First-principles data

| Compound | Symmetry | Functional | Assured DOS mass md* for electrons from HSE06 [m0] |
|---|---|---|---|
| h-boron nitride | P63/mmc, hexagonal | a calculation of masses (PBEsol's bands fitted to HSE06's, without spin-orbit coupling) | 2.41 |